Computed values

## eta-AuSn4(001) surface in Ccce, no. 68, 9.7 Å film
GGA-PBE results
D(E) averaged from about 0.2 eV below to about 0.2 eV above E_F: 0.437 states/eV per atom

## Mo3Ni in Pm-3m, no. 221
GGA-PBE results
D(E) averaged from about 0.2 eV below to about 0.2 eV above E_F: 0.806 states/eV per atom

## Pt2Si3(0001) surface in P63/mmc, no. 194, 12.1 Å film
GGA-PBE results
D(E) averaged from about 0.2 eV below to about 0.2 eV above E_F: 0.306 states/eV per atom

## CuAl3 in C2/m, (010) surface, 4.2 Å film
r²SCAN results
remark: doubtful
D(E) averaged from about 0.2 eV below to about 0.2 eV above E_F: 0.398 states/eV per atom

## Tl2VCS in P-6m2, no. 187
LDA results
D(E) averaged from about 0.2 eV below to about 0.2 eV above E_F: 0.607 states/eV per atom
spin polarisation in the vicinity of the Fermi level: 58.46 %
max. atomic spin moment m_s: 0.932 μB

## MoSi2C3 in Imm2, no. 44
r²SCAN results
D(E) averaged from about 0.2 eV below to about 0.2 eV above E_F: 0.385 states/eV per atom

## AgAl in R-3m
r²SCAN results
D(E) averaged from about 0.2 eV below to about 0.2 eV above E_F: 0.315 states/eV per atom

## Ti3NbN4 in P4/mmm, (110) surface, 4.3 Å film
GGA-PBEsol results
D(E) averaged from about 0.2 eV below to about 0.2 eV above E_F: 0.579 states/eV per atom

## TaWN2(100) surface in Imm2, no. 44, 4.4 Å film
GGA-PBE results
D(E) averaged from about 0.2 eV below to about 0.2 eV above E_F: 0.881 states/eV per atom

## HfWVC3 in P3m1, no. 156
GGA-PBEsol results
D(E) averaged from about 0.2 eV below to about 0.2 eV above E_F: 0.451 states/eV per atom

## Tl2PbSnTe4, (100) film, about 7 Å thick ({0001} on the underlying hexagonal axes)
GGA-PBEsol results
D(E) averaged from about 0.2 eV below to about 0.2 eV above E_F: 0.731 states/eV per atom

## Ti2SiTe6 in C2/m, no. 12
GGA-PBE results
D(E) averaged from about 0.2 eV below to about 0.2 eV above E_F: 0.478 states/eV per atom